Computed values

DFT (r2SCAN) predicts that the (010) facet of palladium nickel germanide (PdNiGe2) in #26 (18.0 Å slab) has an electronic density of states near the Fermi level (within about 0.2 eV) of 0.392 states/eV per atom.
DFT (LDA) gives ZrSSe in #160 (remark: doubtful) an electronic density of states near the Fermi level (within about 0.2 eV) of 0.214 states/eV per atom.
DFT-PBEsol predicts that the neutral V_B defect in BAs in #119 (32-atom supercell at -0.8% (001) epitaxial strain) (remark: doubtful: the moment doesn't fit the electron count, so bands are partly filled on this k-mesh) has a total magnetic moment per cell of 1.343 μ_B and a largest local spin magnetic moment μ_spin of 0.112 μ_B.
DFT (r2SCAN) gives CdSnAsP in #24 a mean bond length at the As site for 4-fold coordination of 2.631 Å.